Computed values

According to rev-vdW-DF2, the band of the bend of OH bonded to Si (mixed with the Si-O stretch of OH bonded to Si; the higher in wavenumber of 2 such; one mode per cell) at the reacting site before the step O-HfCl3* + HCOOH → O-HfCl2(O2CH)* + HCl (earlier: HfCl4 binds at O-H and loses Cl as HCl) on (101)-oriented alpha-cristobalite SiO2 with 4.9 Q3 Si-OH surface sites per nm² (slab model with a cell area of 1.6 nm²) (remark: not checked against measurements) has an absolute IR intensity A per cell (E-field perpendicular to the surface) of 48 km/mol.
According to r2SCAN on r2SCAN+rVV10 geometries, a surface Si atom (bonded to 4 Ti and 3 Si, and to Zn of the adsorbate; level with the adsorbate-free surface's top heavy atom; one of 2 alike) beside intact adsorbed ZnMe2 on bare C54-TiSi2(001) (coverage 0.64 per nm²) (remark: the thin slab distorts; the surface is metastable, as it has a lower form) has an atoms-in-molecules (AIM) charge on Si in the ground state of -0.56 e and an atoms-in-molecules (AIM) charge on Si with the core vacancy present and its charge counted of -1.10 e.
At the CCSD(T)//ωB97X-D3(BJ) level, gaseous ZnMe2(SMe2) (name: (dimethyl sulfide)dimethylzinc) (remark: not checked against measurements) shows a vertical ionization potential of 8.77 eV and an IE_ad of 7.78 eV.
At the ωB97M-V//r2SCAN+rVV10 level, the ligand transfer F* + Si(CH3)4 → CH3* + SiF(CH3)3, which hands CH3 to the added Ga atom (originally bonded to 6 F) on GaF3(01-12) with one added GaF3 unit (in-plane supercell area: 2.01 nm2) (remark: not checked against measurements; a surface atom is also pulled from its site) shows an energy of the adsorbed products relative to the separated reactants, before desorption of -2.19 eV.
According to DFT-r2SCAN, (0001) cleavage with Cu replacing Ru atoms at the fracture plane in Ru [P63/mmc] (7.9 Cu atoms/nm² (1 per 2 primitive surface cells), charge-neutral supercell, cleaved between atomic layers 2.13 Å apart) (remark: r2SCAN probably overstates the clean faces' magnetism) has a largest magnetic moment on any atom after complete rigid separation of 0.93 μ_B.
According to RPBE on r2SCAN geometries, In migration by the vacancy mechanism in Nb2N [P-31m] (on Nb's site, paired with a vacancy of Nb) (remark: the same calculation in r2SCAN missed its lab check) has a diffusion activation energy at constant vacancy concentration of 2.84 eV.
According to ωB97M-V//r2SCAN+rVV10, the ligand transfer F* + SnCl4 → Cl* + SnFCl3, which hands Cl to a top Hf atom (originally bonded to 6 F) on amorphous form of HfF4 (in-plane supercell area: 1.39 nm2) (remark: r2SCAN+rVV10 missed its lab check on barriers; a higher saddle may lie on the way; a lower path may exist; one site of one small amorphous model) has an E(TS) − E(adsorbed state) of 0.35 eV, a transition-state energy relative to the separated reactants of -0.50 eV, an Ea,rev (from the adsorbed products) of 0.01 eV and a maximum energy climb along the path through desorption, from any state to a later one of 1.39 eV.
According to DFT-r2SCAN, an Os substitutional on Ga in cubic GaAs (in the q = +1 charge state) (remark: such values missed their lab check; one k-point can split like atoms by about 0.3 eV) has an initial-state chemical shift of the As 3d binding energy with respect to the defect-free host, averaged over 4 atoms located 2.4 Å from the center of the defect of 0.49 eV.